Simulation summary

Crystal & Space group & System & Theory & Remark & Result \\
\hline
trigonal InBNAs & P3m1, trigonal & - & MACE-MPA-0 (machine-learned potential) & without LO-TO splitting & highest optical phonon frequency at Γ 559 cm⁻¹ \\
6H-SiC & P63mc & started as P63mc & PET-OMat-S (machine-learned potential) & - & total energy with respect to the Cm structure -598.9 meV/atom \\